Simulation summary

- germanium (Ge), substitutional Y (Y_Ge): r²SCAN distance from the Y atom to its nearest neighbour, Ge (charge +1) 2.71 Å, displacement of the Y atom from the lattice site (charge +1) 1.18 Å, distance from the Y atom to its nearest neighbour, Ge (charge -1) 2.79 Å, displacement of the Y atom from the lattice site (charge -1) 1.14 Å